Simulation summary

clean monoclinic HfO2(001) surface, O atom (bonded to O, and to O of the surface) of intact adsorbed O3, surface coverage 0.95 nm⁻² / r²SCAN ΔSCF on r²SCAN+rVV10 geometries (remark: its lab check passed, but had no case like this; the surface is metastable, as it has a lower form; at best metastable, as a reacted form is lower; a bond of the surface opens) / initial-state contribution to the O 1s core-level shift relative to the substrate peak 4.16 eV
Ta2AlC (P63/mmc), vacancy-assisted vanadium migration, occupying the Al lattice site, associated with a missing Al atom / optB86b-vdW on r²SCAN geometries (remark: the same calculation in r2SCAN missed its lab check; diffusion in real samples may be far faster) / Ea for diffusion, equilibrium cv, vs. bulk Al 4.08 eV